First-principles data

| formula | case | method | remark | thermochemical threshold energy at 0 K [eV] |
|---|---|---|---|---|
| gas-phase electron–InF(NH₂) collision process yielding the In(NH₂)⁺ fragment ion, a neutral F atom and 2 free electrons | - | CCSD(T)//ωB97X-D3(BJ) | not checked against measurements | 11.02 |
| gas-phase ion-pair formation e⁻ + SiF2(OiPr) → SiF(OiPr)⁺ + F⁻ + e⁻ | - | r2SCAN-D4//ωB97X-D3(BJ) | not checked against measurements | 10.36 |
| the gas-phase dissociative ionization e⁻ + MoOCl(NMe2) → MoCl(NMe2) + O⁺ + 2 e⁻ | - | r2SCAN-D4//ωB97X-D3(BJ) | not checked against measurements; a ground state's spin is unsure | 20.32 |
| electron-impact ion-pair formation from gas-phase GeCl₃ giving GeCl₂⁺ and Cl⁻ | - | CCSD(T)//ωB97X-D3(BJ) | not checked against measurements | 8.52 |
| gas-phase dissociative ionization e⁻ + SiMe2(OSiMe3)2 → CH3Si(O)(CH3)OSi(CH3)3⁺ (rearranged) + SiMe3 + 2 e⁻ | parent molecule: octamethyltrisiloxane | ωB97M-V//ωB97X-D3(BJ) | not checked against measurements | 11.70 |
| the gas-phase dissociative electron attachment e⁻ + AsH(OH) → As(OH)⁻ + H | - | r2SCAN-D4//ωB97X-D3(BJ) | not checked against measurements | 2.05 |
| dissociative attachment of a free electron to SbO(OH) (gas phase, products Sb(OH)⁻ and O) | - | r2SCAN-D4//ωB97X-D3(BJ) | not checked against measurements | 3.82 |
| the gas-phase ion-pair formation e⁻ + α-terpinene → C7H9⁻ (SMILES CC1=CC=[C]CC1) + iPr⁺ + e⁻ | parent molecule: 1-isopropyl-4-methyl-1,3-cyclohexadiene | ωB97M-V//ωB97X-D3(BJ) | not checked against measurements | 10.55 |
| gas-phase electron–CoCl₂(NH₂) collision process yielding the CoCl(NH₂)⁺ fragment ion, a neutral Cl atom and 2 free electrons | - | ωB97M-V//ωB97X-D3(BJ) | not checked against measurements; a ground state's spin is unsure | 11.39 |
| gas-phase dissociative ionization e⁻ + SnMe3(NH2) → SnMe2(NH2)⁺ + CH3 + 2 e⁻ | - | r2SCAN-D4//ωB97X-D3(BJ) | not checked against measurements | 8.83 |
| electron-impact ion-pair formation of Mg⁺ and F⁻ from gas-phase MgF | - | PBE0-D3(BJ)//ωB97X-D3(BJ) | not checked against measurements | 8.76 |
| dissociative attachment of a free electron to WCl₂Br₂ (gas phase, products WClBr₂⁻ and Cl) | - | B2GP-PLYP-D3(BJ)//ωB97X-D3(BJ) | not checked against measurements | 2.08 |
| gas-phase dissociative ionization e⁻ + IrCp(CO)(NCMe) → IrCp(NCMe)⁺ + CO + 2 e⁻ | NCMe: acetonitrile | B2GP-PLYP-D3(BJ)//ωB97X-D3(BJ) | not checked against measurements | 8.69 |
| electron-impact ion-pair formation from gas-phase FeF₂ giving FeF⁺ and F⁻ | - | CCSD(T)//ωB97X-D3(BJ) | not checked against measurements | 10.70 |
| the gas-phase dissociative ionization e⁻ + n-C3F7OCF=CF2 → CF2OCFCF2⁺ + C2F5 + 2 e⁻ | parent molecule: perfluoro(propyl vinyl ether) | PBE0-D3(BJ)//ωB97X-D3(BJ) | - | 11.56 |
| OH⁺ + Sn(OH) + 2e⁻ fragmentation channel of gas-phase Sn(OH)₂ under electron impact | - | CCSD(T)//ωB97X-D3(BJ) | not checked against measurements | 17.07 |